Computed values

The reaction Si-O + HCl → Si-Cl + H-O of one molecule with one Si-O bond in amorphous Al2SiO5 (at one 1.61 Å bond picked as typical, with the attacked Si bonded to 4 O, and the leaving O to 2 Si at an angle of 144° to the bond) was studied in PBE0-D3(BJ) on r²SCAN+rVV10 geometries (remark: not checked against measurements; a learned potential made the glass; other bonds change too; the search is unsure in glasses with a metal; includes a lasting rearrangement of the glass), where its relative energy ΔE of the reactant complex (free gas + empty glass = 0) equals -0.36 eV.
Within r²SCAN on r²SCAN+rVV10 geometries, the reaction Si-O + H2S → Si-SH + H-O of one molecule with one Si-O bond in glassy Si2N2O (attack on Si bonded to 1 O and 3 N, cleaving one typical 1.64 Å bond to O that bridges 2 Si at 114°) (remark: not checked against measurements; a learned potential made the glass; other bonds change too) is found to have a relative energy ΔE of the reactant complex (free gas + empty glass = 0) of 1.94 eV.